{"compound": "homogeneous gas reaction Ti(CH3)Cl3 + SiCl2 → Ti(SiCl3)(CH3)Cl2 (bond insertion)", "method": "ωB97X-D3(BJ)", "Hirshfeld charge on the Ti in the product [e]": 0.40, "Hirshfeld charge on the Si in the product [e]": 0.21}